When Ir on In's site in InAl7N8 [Cm] (an ordered alloy, with chemical potentials relative to the elements of -1.17 eV for Ir and 0 eV for In) is calculated with r2SCAN with HSE06 band edges (remark: not checked against measurements), the formation energy E<sub>f</sub> of the defect with charge +2 for a Fermi level at the top of the valence band is 1.11 eV, the formation energy E<sub>f</sub> of the defect with charge +1 for a Fermi level at the top of the valence band is 2.83 eV, the formation energy E<sub>f</sub> of the defect with charge 0 for a Fermi level at the top of the valence band is 5.27 eV, the formation energy E<sub>f</sub> of the defect with charge -1 for a Fermi level at the top of the valence band is 8.37 eV, the formation energy E<sub>f</sub> of the defect with charge -2 for a Fermi level at the top of the valence band is 12.47 eV and the formation energy (E<sub>F</sub> = E<sub>g</sub>/2) is 5.09 eV.
When vacancy-mediated migration of K in W [Im-3m, no. 229] (on the W sublattice, in a pair with one W vacancy) is calculated with r²SCAN (remark: not checked against measurements), the barrier to long-range 3D migration is 2.53 eV, the E<sub>saddle</sub>,max (solute hops) − E<sub>min</sub> (solute–vacancy pair) is 0.02 eV and the E<sub>b</sub>(solute–vacancy), with E<sub>b</sub> > 0 for attraction is 1.42 eV.
We ran HISS on As on O's site in bixbyite In2O3 [Ia-3] (net spin 0 μB at charge +3 and 1 μB at charge +2, in a metastable form at charge +3) (remark: it has rearranged away from the named sites; a lower electronic state was found; one charge is never the lowest (negative U); one vibration describes it poorly; from an extrapolated curve; such values missed their lab check) and found that its S (q = +2, from the q = +3 geometry) is 54.
We ran rev-vdW-DF2 on an ordered monolayer of the carboxylic acid C19H38O2 (R-COOH → RCOO* + ½ H2, R = octadecyl) on bare Co(0001) surface (3.81 molecules/nm², 1 per cell) and found that its gauche defect count of the molecular tails is 0 per cell, its average number of molecule–surface bonds is 2 per molecule and its mean bonding distance between oxygen in the molecule and cobalt in the surface is 1.97 Å.
We ran transition-state theory on HSE06-D3(BJ)//r2SCAN+rVV10 with a ωB97M-V cluster correction on the etch step (*Si)2(*SiCl)Si• + PF5(g) → (*Si)2(*SiCl)SiF + PF4(g) (the dangling bond taking F from PF5) on Si(100)-(2×1), with one Cl on each dimer atom (1.18 nm² cell) (remark: r2SCAN+rVV10 missed its lab check on barriers; semilocal DFT tends to lower or remove radicals' barriers) and found that its log10 of the reaction rate per free site in s⁻¹ from the gas phase at 1 Torr and 25 °C is -14.4, its log10 of the reaction rate per free site in s⁻¹ from the gas phase at 1 Torr and 250 °C is -7.0, its log10 of the reaction rate per free site in s⁻¹ from the gas phase at 1 Torr and 600 °C is -2.8, its log₁₀[k(25 °C)/s⁻¹] for reaction from the adsorbed complex is -7.1, its log₁₀[k(250 °C)/s⁻¹] for reaction from the adsorbed complex is 1.6 and its log₁₀[k(600 °C)/s⁻¹] for reaction from the adsorbed complex is 6.2.
When Mg-site Cu in MgO [Fm-3m, no. 225] (charge 0, spin 1/2, about D4h symmetry, nucleus: Cu with 6 O at 2.03 to 2.16 Å, part of the defect and with the most spin) is calculated with DD-PBE0 on HSE06 geometries (remark: transition-metal guests' couplings missed their lab check; the orbital term is left out, and may be large), the axial hyperfine parameter b of copper-63 (A∥ = a<sub>iso</sub> + 2b) is 316 MHz.
We ran HSE06-D3(BJ)//r2SCAN+rVV10 on the reaction H2O → OH* + H* (dissociative adsorption) on bare wurtzite ZnO(10-10) (1.34 nm² cell) (remark: not checked against measurements) and found that its reactant adsorption energy (negative if bound) is -1.21 eV and its final-state energy referenced to the separated reactants is -1.19 eV.
We ran HSE on an N atom (bonded to 3 Si at 1.70 to 1.72 Å; 4.7 Å from the defect's centre; 3.7 Å into the amorphous Si4O5N2 from the other interface) at interstitial H (charge -1; 4.2 Å into the amorphous Si4O5N2 from the interface) in a stack of Si<sub>4</sub>O<sub>5</sub>N<sub>2</sub>/Si(001) stack (remark: one small model of the interface) and found that its IAO partial charge on N in the ground state is -1.18 e.
We ran HSE06 on r2SCAN+rVV10 geometries on La-doped orthorhombic Pbcn Hf<sub>0.75</sub>Zr<sub>0.25</sub>O<sub>2</sub> with 6.25% of cation sites doped and charge-compensating O vacancies on 1.56% of O sites (σ = 0, single SQS configuration, Hf<sub>23</sub>Zr<sub>7</sub>La<sub>2</sub>O<sub>63</sub>) (remark: not checked against measurements) and found that its relative energy (polar Pca2_1 phase = 0) is 30.3 meV per formula unit.
We ran optB88-vdW//rev-vdW-DF2 on the reaction CCHCH2O* + O* → CCHCHO* + OH* on Pt(111) (remark: not checked against measurements) and found that its Δ<sub>r</sub>E for separately adsorbed species is -0.56 eV.
We ran optB88-vdW//rev-vdW-DF2 on the surface reaction Al(N(CH3)2)2(ads) + RuCl4(ads) → Al(N(CH3)2)2Cl(ads) + RuCl3(ads) on Al/Ru-terminated RuAl(110) (remark: the same calculation in rev-vdW-DF2 missed its lab check) and found that its activation barrier with respect to the separately adsorbed reactants is 0.39 eV.
When Si-site vanadium in Si<sub>2</sub>N<sub>2</sub>O [Cmc2<sub>1</sub>, no. 36] (spin-3/2 center with charge -2 and roughly C1 symmetry) is calculated with HSE, the sum of N atomic spin populations is 0.21 electrons, the sum of O atomic spin populations is 0.07 electrons, the sum of Si atomic spin populations is 0.10 electrons and the sum of V atomic spin populations is 2.62 electrons.
We ran r²SCAN on Ag on the Cu site at the (112)[1-10] symmetric tilt grain boundary in θ-CuAl<sub>2</sub> (most energetically favourable site, 1 impurity atom per 0.83 nm²) and found that its distance from the Ag solute to the nearest Al atom is 2.50 Å, its distance from the Ag solute to the nearest Cu atom is 2.60 Å and its Ag solute Voronoi volume is 15.2 Å3.
When bilayer MoSSe with the Se–Se interface (S–Mo–Se/Se–Mo–S) and AbA BcB stacking (at 2 GPa vertical pressure, sites listed from the bottom up, capitals for anions) is calculated with optB86b-vdW (remark: not checked against measurements), the potential step (top vacuum minus bottom vacuum) is -60.2 mV, the rigid-layer shear (C) mode frequency is 24.8 1/cm, the rigid-layer LBM frequency is 42.7 1/cm, the VB splitting at K (top two bands) is 73 meV and the change in average atomic-site electrostatic potential from the bottom layer to the top layer is -55.5 mV.
When the gas-phase ligand exchange Hf(N(CH3)2)4 + Zn(C2H5)2 → Hf(N(CH3)2)3(C2H5) + Zn(N(CH3)2)(C2H5) is calculated with collision-limit rate theory on r2SCAN-D4//ωB97X-D3(BJ) (remark: not checked against measurements; no saddle was found, and the real rate may be far lower), the log10 of an upper limit on the rate constant (cm³ molecule⁻¹ s⁻¹) at 100 °C in the high-pressure limit is -18.6, the log10 of an upper limit on the rate constant (cm³ molecule⁻¹ s⁻¹) at 200 °C in the high-pressure limit is -16.5, the log10 of an upper limit on the rate constant (cm³ molecule⁻¹ s⁻¹) at 300 °C in the high-pressure limit is -15.1 and the log10 of an upper limit on the rate constant (cm³ molecule⁻¹ s⁻¹) at 400 °C in the high-pressure limit is -14.1.
When vacancy-mediated migration of K in RuSi [Pm-3m, no. 221] (on the Ru sublattice, in a pair with one Ru vacancy) is calculated with RPBE on r2SCAN geometries (remark: the same calculation in r2SCAN missed its lab check; may not be converged with the cell's size; an upper bound), the activation energy for diffusion with a frozen-in vacancy concentration is 2.57 eV.